Simulation summary

[RPBE] perovskite barium zirconium sulfide: atomic volume = 26.0 A^3/atom
[DFT-LDA] rock-salt barium selenide [Fm-3m]: static dielectric constant ε_0 = 13.5 [experiment: static permittivity = 10.7]